Sb substituting for Si (next to 5 Pd and 4 Pt) in Pt2Pd4Si3 (Amm2) (16.7% Sb) was studied in TPSS, where its average DOS within approximately ±0.4 eV of the Fermi level equals 0.208 states/eV per atom.
An arsenic atom occupying a selenium lattice site (site 7 of 7) in Zr$_{2}$Pt$_{3}$S$_{3}$Se$_{7}$ (P3m1) (4.76% As) was studied in r2SCAN+D3(BJ), where its average DOS within approximately ±0.4 eV of the Fermi level equals 0.147 states/eV per atom.